DFT results

Crystal  Case  Method  P-B bond distance at the defect in the 64-site cell with one k-point [angstrom]  net integrated spin magnetization [μB]
zinc-blende Si0.5Ge0.5  defect pair of a B-on-Ge substitution and a P-on-Si substitution (B_Ge–P_Si), an ordered alloy, charge 0, C3v symmetry  r²SCAN  2.091  0